When gaseous OsI4 (name: osmium tetraiodide) is calculated with B2GP-PLYP-D3(BJ)//ωB97X-D3(BJ), the electronic energy of the quintet relative to the singlet is 0.48 eV and the electronic energy of the triplet relative to the singlet is 0.42 eV. We ran B2GP-PLYP-D3(BJ)//ωB97X-D3(BJ) on gaseous FeF2(CO)4 (name: tetracarbonyldifluoroiron) (remark: a ground state's spin is unsure) and found that its electronic energy of the quintet relative to the singlet is 0.06 eV. When gaseous CoH2Cl (name: chlorodihydridocobalt) is calculated with PBE0-D3(BJ)//ωB97X-D3(BJ) (remark: a ground state's spin is unsure; a species has a lower, rearranged form), the electronic energy of the quintet relative to the singlet is -0.13 eV.